Within PBEsol, the (001) facet of YLaGe₃ (Cmcm, orthorhombic) (slab thickness = 8.0 Å) is found to have a surface energy of 1.00 J/m2.

Within r2SCAN, a neutral rhodium vacancy defect in Rh₂BaB₂ (I4/mmm, tetragonal) (25-site supercell) is found to have a density of states within about 0.4 eV of the Fermi level of 0.346 states/eV per atom.

Within HSE06, the (112̄0) facet of RhSrO₆I (P312, trigonal) (slab thickness = 10.4 Å) is found to have a surface energy of 1.26 J/m2.

InAlW₂O₈ (Cm, monoclinic) was studied in HSE06, where its calculated band gap equals 2.03 eV.

The (010) facet of In₄AuIrSr₂ (Amm2, orthorhombic) (slab thickness = 9.0 Å) was studied in r2SCAN, where its density of states within about 0.2 eV of the Fermi level equals 0.535 states/eV per atom.

A neutral cadmium vacancy defect (next to 4 Te) in ordered CdS₀.₄Te₀.₆ (Imm2, orthorhombic) (30-site supercell) was studied in HSE06 (remark: doubtful: the k-mesh, or the interpolation on it, may be too coarse), where its calculated widest gap near the Fermi level equals 1.074 eV.

Within PBEsol, Ga₃B₁₅P₁₆O₂ (P3, trigonal) (widely separated impurity pair) (remark: doubtful: the cells may differ in a second way, such as a distortion that only some of them made, so their differences needn't come from the stated change) is found to have an interaction energy of the pair (negative for attraction) of -0.978 eV.

Co₂AuNaO₄ (C2/m, monoclinic) was studied in PET-OMAD-S (machine-learned potential) (remark: doubtful: the cell and its end members may not have kept one structure), where its energy of mixing from AuCoO2 and NaCoO2 in the P63/mmc structure equals 93.25 meV/atom.

Al₃InPAs₃ (P3m1, trigonal) was studied in HSE06, where its volume equals 23.6 Å³/atom.

Al₂MgSe₂S₂ (C2, monoclinic) was studied in DD-r2SCANH, where its calculated band gap equals 4.28 eV.

Lead at the rhodium position in RhCa₂ (Fm3̄m, cubic) (1 in every 16 substituted) was studied in PBEsol, where its density of states within about 0.4 eV of the Fermi level equals 0.546 states/eV per atom.

Na₂RbAsO₄ (I222, orthorhombic) was studied in PBEsol, where its calculated band gap equals 3.50 eV.

Within BLYP, ZnReF6 (R-3) is found to have a calculated widest gap near the Fermi level of 3.034 eV and a calculated gap between filled and empty levels of 1.304 eV.

The (001) surface of SrY2F8 (C2) (15.4 Å film) was studied in HSE06, where its surface energy equals 0.44 J/m2.

Neutral lanthanum on the scandium site in ZrScLa₂As₄ (P2/m, monoclinic) (32-atom host supercell, chemical potentials taken from the elemental phases) was studied in r2SCAN, where its formation energy equals 0.06 eV.

The (100) facet of In₂CuPd₈ (C2/m, monoclinic) (slab thickness = 20.0 Å) was studied in N12, where its calculated band gap equals 0.00 eV.

The (101) surface of VMo2B2 (P4/mbm) (9.6 Å film) was studied in LDA (remark: doubtful: it includes the strain energy of another functional's geometry), where its surface energy equals 4.07 J/m2.

Within PBEsol, MgCuSb (P63mc) is found to have a formation energy of -0.23 eV/atom.

The (001) surface of Mg3MoN3 (Cmcm) (8.9 Å film) was studied in HSE06 (remark: doubtful: it includes the strain energy of another functional's geometry), where its surface energy equals 0.95 J/m2.

Within r2SCAN, the (112̄0) facet of Ni₂La₂AsP (P6̄m2, hexagonal) (slab thickness = 8.1 Å) is found to have a surface energy of 1.33 J/m2.

BiInS₂ (P2₁/m, monoclinic) was studied in HSE06 (remark: doubtful: it includes the strain energy of another functional's geometry), where its formation energy equals -0.46 eV/atom.

Na3BrI2 (I4/mmm) was studied in PET-OMAD-S (machine-learned potential), where its bulk modulus equals 17 GPa.

Within r2SCAN, InPd₂Dy (Fm3̄m, cubic) is found to have a net magnetic moment of 1.24 μB/atom.

Mo₃Ti (P2₁/m, monoclinic) was studied in r2SCAN, where its lattice constant a equals 5.276 Å, its lattice constant b equals 4.443 Å, its lattice constant c equals 5.419 Å, its density equals 8.897 g/cm³, its mean distance to the nearest neighbour equals 2.687 Å and its β of the conventional cell equals 99.42 °.

Within r2SCAN, ZnMgHg₂Cd₄Te₈ (P1, triclinic) is found to have a formation energy of -0.52 eV/atom.

Ag₆Sr₂Ba (P6/mmm, hexagonal) was studied in r2SCAN, where its lattice constant a equals 8.306 Å and its lattice constant c equals 4.168 Å.

Within MS-B86bl, the (110) surface of TiMnRuAl (F-43m) (8.4 Å film) (remark: doubtful: it includes the strain energy of another functional's geometry) is found to have a surface energy of 2.14 J/m2.

Within r2SCAN, Pb₃SnMn₂ (Fmm2, orthorhombic) is found to have a density of states within about 0.4 eV of the Fermi level of 0.622 states/eV per atom, a spin polarisation near the Fermi level of -34.44 % and a largest spin moment on one atom of 3.657 μB.

Within HSE06+D3(BJ), Ga₃In₃STe₅ (Cm, monoclinic) (remark: doubtful: it includes the strain energy of another functional's geometry) is found to have a formation energy of -0.41 eV/atom.

Within PBEsol+DMFT, a neutral platinum vacancy defect (next to 12 Pt) in Pt₃Mo (P4/mmm, tetragonal) (36-site supercell) is found to have a largest lasting moment of a d shell in the paramagnet of 0.168 μB and a largest instantaneous moment of a d shell of 1.778 μB.

Within MS1, neutral bismuth on the zirconium site (4-fold site) in Bi₂SnZr₆ (P31m, trigonal) (27-site supercell) is found to have a density of states within about 0.4 eV of the Fermi level of 0.643 states/eV per atom.

Within LDA, neutral sulfur on the magnesium site in Mg₂BaS₃ (Immm, orthorhombic) (30-atom host supercell, chemical potentials taken from the elemental phases) (remark: doubtful: it includes the strain energy of another functional's geometry) is found to have a formation energy of 3.95 eV.